First-principles data

LAK ΔSCF on r²SCAN geometries gives an O atom (neighbours In at 2.19 Å (which has 4 O), In at 2.20 Å (5 O), In at 2.22 Å (5 O), In at 2.30 Å (6 O); 2.65 Å from the defect) at an O vacancy holding one H (charge +1; as H on metal; the missing O was bonded to 2 In and 1 Zn; nearest metals Zn at 1.8 Å, In at 2.1 Å, In at 2.1 Å, Ga at 3.3 Å and Zn at 3.5 Å) in amorphous InGaZnO4 (cooled at 3 K/ps) (remark: not checked against measurements; a learned potential made the glass; without the cell's charged background, about 0.2 eV higher per unit of positive charge) a core-electron binding energy shift ΔCEBE of O 1s from the O mean in the defect-free film of 0.10 eV. r²SCAN ΔSCF predicts that an O atom (of a hydroxyl; neighbours In at 2.13 Å (which has 6 O), In at 2.13 Å (5 O); H at 0.982 Å; 0.98 Å from the defect) at interstitial H (charge +1; as a hydroxyl; nearest metals Ga at 2.4 Å, In at 2.7 Å, In at 2.8 Å, Ga at 3.1 Å and Ga at 3.3 Å) in amorphous In-Ga oxide (In:Ga = 1:1) (remark: a learned potential made the glass; without the cell's charged background, about 0.2 eV higher per unit of positive charge) has a core-electron binding energy shift ΔCEBE of O 1s from the O mean in the defect-free film of 1.03 eV. HSE06 ΔSCF on r²SCAN geometries predicts that an O atom (of a hydroxyl; neighbours Zn at 2.09 Å (which has 5 O), In at 2.18 Å (6 O), In at 2.34 Å (6 O); H at 0.994 Å; 0.99 Å from the defect) at interstitial H (charge +1; as a hydroxyl; nearest metals Zn at 2.3 Å, In at 2.6 Å, In at 2.6 Å, Zn at 2.6 Å and In at 3.0 Å) in a-In–Ga–Zn–O with cation ratio In:Ga:Zn = 4:2:3 (remark: a learned potential made the glass; the structure isn't a minimum in HSE06; includes a lasting rearrangement of the glass; without the cell's charged background, about 0.2 eV higher per unit of positive charge) has a core-electron binding energy shift ΔCEBE of O 1s from the O mean in the defect-free film of 0.95 eV. PBEsol ΔSCF on r²SCAN+rVV10 geometries predicts that an O atom (in C2H6AlO3; bonded to 2 O) of the adsorbed product of the step O-AlMe2* + O3 → O-AlMe(CH2-OOOH)* (earlier: AlMe3 monomer binds at O-H and loses Me as CH4) on hydroxyl-terminated α-Al2O3(0001) at a bridging OH coverage of 15.3 nm⁻² (adsorption density 0.73 nm⁻²) (remark: not checked against measurements; the product may have lower forms; less sure, as electrons probably drifted into a level that the hole pulls down) has a core-level O 1s binding-energy shift (relative to O bonded to 2 O in gaseous O3) of -8.94 eV. HSE06 ΔSCF on r²SCAN+rVV10 geometries predicts that an O atom (in Cl3MoO; bonded to Mo) of the adsorbed product of the step O-H* + MoOCl4 → O-MoOCl3* + HCl on hydroxylated monoclinic HfO2(-111) surface (2.3 terminal OH/nm², 2.3 bridging OH/nm²) (adsorption density 0.76 nm⁻²) (remark: not checked against measurements; the product may have lower forms; less sure, as electrons probably drifted into a level that the hole pulls down) has an O 1s core-level shift with respect to Mo-bound O in gaseous MoOCl4 of -2.99 eV. HSE06 ΔSCF predicts that the mean line of the regular O atoms inside the amorphous Al2O3 in a stack of a-HfO2-coated a-Al2O3 (remark: one small model of the interface; the band offset between the layers probably has the wrong sign) has an O 1s binding energy shift relative to the average inside the amorphous HfO2 of 0.78 eV. PBEsol ΔSCF on r²SCAN+rVV10 geometries gives an O atom (in a molecule with no bond to the surface; bonded to H and C; accepting an H bond from O, donating an H bond to O) of intact adsorbed MeOH on silicon (100) surface (2×1) whose dimers each carry one hydrogen atom and one OH group, with all the groups on the same side of the row (adsorption density 0.85 nm⁻²) (remark: not checked against measurements) a ΔBE(O 1s) vs. O bonded to H and C in MeOH(g) of -1.78 eV. r²SCAN ΔSCF on HSE06 geometries gives an O atom (bonded to 2 Si at 1.67 to 1.70 Å with an angle of 151°; 1.4 Å from the defect's centre; 0.1 Å into the Si from the interface) at a Si vacancy (charge 0; 0.6 Å into the Si from the interface) in a stack of Si4O5N2 film on the Si(001) substrate (remark: atoms' shifts narrowly missed their lab check; one small model of the interface; atoms move off their sites) a change in the same atom's O 1s binding energy on introducing the defect of -0.13 eV. r²SCAN ΔSCF gives the O_i-O_i associate in monoclinic gallium sesquioxide (charge -2, atom: O with 1 O at 1.43 Å and 2 Ga at 1.89 to 2.10 Å, part of the defect) (remark: such values missed their lab check) an O 1s core-level binding energy shift relative to the average over O sites in the perfect crystal of 0.37 eV, an initial-state component of the O 1s XPS chemical shift, referenced to the mean of all oxygen sites in the defect-free crystal of 0.31 eV and a final-state contribution to the O 1s core-level shift relative to the average over O sites in the perfect crystal of 0.06 eV. r²SCAN ΔSCF on r²SCAN+rVV10 geometries predicts that an O atom (in C3H8AlO2; bonded to H and Al) of the adsorbed product of the step O-AlMe(OiPr)* + H2O → O-Al(OH)(OiPr)* + CH4 (earlier: AlMe2(OiPr) monomer binds at O-H and loses Me as CH4) on OH-terminated α-cristobalite SiO2(101) bearing 4.9 single Si–OH groups per square nanometer (adsorption density 0.61 nm⁻²) (remark: not checked against measurements; the product may have lower forms) has an EB(O 1s) − EB(O 1s of O bonded to 2 H in gas-phase H2O) of -2.63 eV, an O 1s binding-energy shift excluding final-state relaxation, relative to O coordinated to 2 H in gaseous H2O of -0.82 eV and an O 1s core-level shift minus its initial-state part, relative to O bonded to 2 H in gas-phase H2O of -1.81 eV. HSE06 ΔSCF on r²SCAN geometries gives an O atom (neighbours Ga at 1.82 Å (which has 4 O), Zn at 1.94 Å (4 O), Zn at 2.08 Å (5 O)) in a-In–Ga–Zn–O with cation ratio In:Ga:Zn = 1:1:4 (quenched structure 1, no defects) (remark: not checked against measurements; a learned potential made the glass) a core-electron binding energy shift ΔCEBE of O 1s from the O mean in the defect-free film of -0.19 eV. r²SCAN ΔSCF gives an O atom (neighbours Ga at 2.00 Å (which has 5 O), In at 2.06 Å (4 O), In at 2.27 Å (5 O), In at 2.31 Å (3 O); 2.82 Å from the defect) at an O vacancy holding one H (charge -1; as H on metal; the missing O was bonded to 4 In; nearest metals In at 1.9 Å, In at 2.4 Å, In at 2.7 Å, In at 2.9 Å and In at 3.5 Å) in a-In–Ga–Zn–O with cation ratio In:Ga:Zn = 2:1:1 (remark: not checked against measurements; a learned potential made the glass; it may ionize in a larger cell; metals trap two of the electrons, and in HSE06 such forms are almost never as stable as charge +1; without the cell's charged background, about 0.2 eV higher per unit of positive charge) a core-electron binding energy shift ΔCEBE of O 1s from the O mean in the defect-free film of 0.33 eV.